[rSCAN] LaCo2As2 [I4/mmm], (101) surface, 11.4 Å film: DOS within ~0.2 eV of E_F = 0.683 states/eV per atom, near-E_F spin polarization = -12.70 %, highest spin moment of any atom = 1.212 μB
[DFT-LDA] trigonal CaBe2As2(11-20) [P-3m1], 11.4 Å thick: calculated lowest direct bandgap = 1.475 eV
[DFT (PBE)] monoclinic Ge2SiN4(010) [P21/m], 6.1 Å thick: electron affinity χ = 4.86 eV
[DFT (PBEsol)] cubic BaSr3Cl8 [Pm-3m]: ε(0) = 7.9